Calculated properties

At the DFT-LDA level, tetragonal Mg<sub>2</sub>Hg<sub>2</sub>SeTe<sub>3</sub> in P-4m2 shows an enthalpy of formation of -0.48 eV/atom. At the optB88-vdW level, rhombohedral La<sub>2</sub>Rh<sub>3</sub>Ge in R-3m (remark: doubtful: it includes the strain energy of another functional's geometry) shows an enthalpy of formation of -0.84 eV/atom. At the vdW-DF-cx level, cubic CaTiF<sub>6</sub> in Fm-3m shows an enthalpy of formation of -3.77 eV/atom. At the vdW-DF3-opt2 level, tetragonal Ca<sub>2</sub>Li<sub>2</sub>SeTeF<sub>2</sub> in P4mm shows an enthalpy of formation of -2.47 eV/atom.